{"compound": "La3Ir2(0001) slab", "space_group": "R-3m", "method": "DFT-r2SCAN", "WF [eV]": 2.65}